First-principles data

Compound, Symmetry, System, Theory, Remark, Energy of substitution [eV]
Mo₂Ti₄Ge₅, #15, "point defect As(Ge) (next to 2 Ge, 4 Mo and 5 Ti), sublattice concentration 1/20", r2SCAN, -, -0.04
Ir₄TiLa₂Ge₃, #21, "point defect Mn(Ir) (site 1 of 3), sublattice concentration 1/12", MACE-MPA-0 (machine-learned potential), -, 0.96
ordered Ga₀.₈₇₅Al₀.₁₂₅As, #42, "point defect In(Ga) (site 2 of 3), sublattice concentration 1/14", r2SCAN+D3(BJ)-ATM+SOC, doubtful: it includes the strain energy of another functional's geometry, 0.30
PtTeCl₂, #11, "point defect Sb(Pt), sublattice concentration 1/8", optB86b-vdW, doubtful: it includes the strain energy of another functional's geometry, 0.67
SnPSe₃, #14, "point defect S(Se) (site 2 of 3), sublattice concentration 1/24", r2SCAN+rVV10, doubtful: it includes the strain energy of another functional's geometry, -0.30
GaGeSb, P-3m1, "Si substituting for Ge, 1 in 8", LDA, doubtful: it includes the strain energy of another functional's geometry, 0.19
Al₆Au₃Co, #156, "point defect Cd(Au) (next to 7 Al), sublattice concentration 1/12", PET-OMat-S (machine-learned potential), -, 1.89
Sr2Pd3AuGa4, P-4m2, "Li substituting for Ga (site 1 of 3), 1 in 16", r2SCAN+SOC, doubtful: it includes the strain energy of another functional's geometry, 0.32
IrYO₅, #15, "point defect P(O) (site 1 of 3), sublattice concentration 1/20", PBEsol, doubtful, 1.38
GeBi₂Te₄, #166, "point defect Nb(Bi), sublattice concentration 1/8", vdW-DF-C09, doubtful: it includes the strain energy of another functional's geometry, 0.91
zinc-blende HgSe, #216, "point defect Ca(Hg), sublattice concentration 1/16", AM05, doubtful: it includes the strain energy of another functional's geometry, -2.79
Ru₃LaBa₄O₁₂, #166, "point defect Mo(Ru) (site 1 of 2), sublattice concentration 1/6", r2SCAN+rVV10, not the ground state; doubtful: it includes the strain energy of another functional's geometry, -3.23
chalcopyrite GaCuSe₂, #122, "point defect Ru(Ga), sublattice concentration 1/8", SOGGA, doubtful: it includes the strain energy of another functional's geometry, 2.60
Ni₇Sc₃P₄, #12, "point defect Mn(Ni) (site 2 of 4), sublattice concentration 1/14", SevenNet-l3i5 (machine-learned potential), -, 0.39
Hf₃Ge₂, #127, "point defect In(Hf) (4-fold site), sublattice concentration 1/18", SevenNet-0 (machine-learned potential), -, 1.23
PtBa₂Si, #38, "point defect Zn(Si), sublattice concentration 1/8", PET-OMat-S (machine-learned potential), -, 0.76
HfNb2P, Cmcm, "Mo substituting for Hf, 1 in 6", r2SCAN, -, 1.54
ordered Sc₀.₅Ga₀.₂₅Al₀.₂₅N, #10, "point defect Cd(Al), sublattice concentration 1/4", HSE06, doubtful: it includes the strain energy of another functional's geometry, 6.23
CdCu₂SiS₂Te₂, #5, "point defect Br(Te), sublattice concentration 1/8", HSE06, doubtful: it includes the strain energy of another functional's geometry, 0.96
TaTe₄, #66, "point defect Cr(Ta), sublattice concentration 1/8", PBEsol, -, 1.41
Cu₂CaO₃, #59, "point defect Mg(Cu), sublattice concentration 1/16", WC, doubtful: it includes the strain energy of another functional's geometry, -3.91
β-GaS, P63/mmc, "Mn substituting for Ga, 1 in 16", PET-OMat-S (machine-learned potential), doubtful: it includes the strain energy of another functional's geometry, 1.10
HgCuF₅, #12, "point defect Cd(Cu), sublattice concentration 1/4", r2SCAN, -, -0.54
CdSe, #225, "point defect Ge(Se), sublattice concentration 1/16", r2SCAN, doubtful: it includes the strain energy of another functional's geometry, 3.49
ordered Si₃.₅Ge₂.₅C, #5, "point defect Sn(Si) (site 4 of 4), sublattice concentration 1/21", MS0, doubtful: it includes the strain energy of another functional's geometry, 0.63
Sb₄Te₃, #166, "point defect Y(Sb) (6-fold site), sublattice concentration 1/16", HSE06, -, -3.69
SnHgLa₄Ag₂, #47, "point defect Pb(Sn), sublattice concentration 1/4", HSE06, -, 0.30
perovskite TiYO₃, -, "point defect P(O) (5-fold site), sublattice concentration 1/24", MACE-MPA-0 (machine-learned potential), -, 5.75
FeTiO₄, #119, "point defect Ru(Fe), sublattice concentration 1/5", PBEsol, doubtful, 0.63
ordered CdIn₁.₅Al₀.₅O₄, #166, "point defect Sn(In), sublattice concentration 1/6", PBEsol, -, 0.13
V₂MgO₄, #74, "point defect Sb(Mg), sublattice concentration 1/4", HSE06, doubtful: it includes the strain energy of another functional's geometry, 6.87
wurtz-stannite Cu₂MgSiSe₄, -, "point defect Rh(Si), sublattice concentration 1/4", r2SCAN+D3(BJ), doubtful: it includes the strain energy of another functional's geometry, 1.91